Q: What does r2SCAN ΔSCF on r2SCAN+rVV10 geometries give for a surface Ga atom (bonded to H and 3 O; 0.1 Å above the adsorbate-free surface's top heavy atom) beside reacted SiH4 (split into SiH3 (on O) and H (on Ga)) on clean β-Ga2O3(010) slab (areal coverage of 0.73 per square nanometer) (remark: its lab check passed, but had no case like this; the surface is metastable, as it has a lower form; other products may be lower)?
A: The Ga 2p3/2 CLS relative to the substrate component is 0.06 eV, the initial-state Ga 2p3/2 chemical shift referenced to the substrate signal is 0.12 eV and the final-state (screening) contribution to the Ga 2p3/2 binding energy shift from the substrate line is -0.06 eV.

Task: estimate the PBEsol ΔSCF on r2SCAN+rVV10 geometries result for a Ga atom (in C2H5Ga; bonded to C, and to 3 O of the surface) of the adsorbed product of the step O-H* + O-GaEt2* → (O)2GaEt* + C2H6 (earlier: GaEt3 binds at O-H and loses Et as C2H6) on amorphous InGaZnO4 with 6.9 OH per nm² (coverage 0.86 per nm²) (remark: not checked against measurements; one small patch, and a learned potential made the glass; the surface is metastable, as it has a lower form; the product may have lower forms).
Answer: Ga 2p3/2 core-level binding-energy shift relative to Ga bonded to 3 C in gaseous GaEt3 -0.72 eV